Compound  Symmetry  System  Functional  Remark  Result
rutile titanium(IV) oxide  -  substitutional vanadium impurity at the Ti site, charge 0, spin 1/2, about C2v symmetry, nucleus: O with 2 Ti at 1.90 to 1.98 Å and 1 V at 1.96 Å, 1.96 Å from the atom with the most spin, mean of 4 alike  r2SCAN on HSE06 geometries  its structure isn't quite that of the measured centre  ¹⁷O quadrupolar coupling constant C$_Q$ -1.73 MHz; site spin magnetisation (Voronoi-cell integration) 0.012 electrons
monoclinic hafnium(IV) oxide  -  Nb$_\text{Hf}$-V$_\text{O}$ pair, charge -1, spin 1, on the O site with 4 Hf at a mean 2.20 Å, about C1 symmetry, nucleus: O with 3 Hf at 2.14 to 2.17 Å and 1 Nb at 2.24 Å, 2.24 Å from the atom with the most spin  PBEsol on HSE06 geometries  the sign means little, as η is near 1  ¹⁷O quadrupolar coupling constant C$_Q$ 0.65 MHz
monoclinic zirconium(IV) oxide  -  F$_\text{O}$-Mg$_\text{Zr}$ pair, charge 0, spin 1/2, on the O site with 3 Zr at a mean 2.09 Å, about C1 symmetry, nucleus: O with 1 Mg at 2.18 Å and 2 Zr at 2.20 to 2.25 Å, with the most spin  r2SCAN on HSE06 geometries  this charge is never the stable one  ¹⁷O quadrupolar coupling constant C$_Q$ -13.8 MHz; site spin magnetisation (Voronoi-cell integration) 0.797 electrons
alpha-Al2O3  R-3c  Mg on Al's site next to interstitial Cu, charge -1, spin 1/2, about C3 symmetry, nucleus: O with 3 Al at 1.79 to 1.88 Å and 1 Cu at 2.14 Å, 2.38 Å from the atom with the most spin, mean of 3 alike  r2SCAN on HSE06 geometries  this charge is never the stable one; the sign means little, as η is near 1  ¹⁷O quadrupolar coupling constant C$_Q$ 2.04 MHz